First-principles data

Within DFT-HSE06, H_i in a-In-Ga-O (In:Ga = 1:1) (remark: a learned potential made the glass; probably too shallow; leaves out levels buried in the valence band) is found to have an inter-site standard deviation of the occupied Kohn-Sham eigenvalue of H, charge -1 of 0.23 eV. H_i in a melt-quenched a-InGaZnO4 model, dT/dt = -3 K/ps during the quench was studied in DFT-HSE06 (remark: a learned potential made the glass; probably too shallow; leaves out levels buried in the valence band), where its inter-site standard deviation of the occupied Kohn-Sham eigenvalue of H, charge -1 equals 0.18 eV.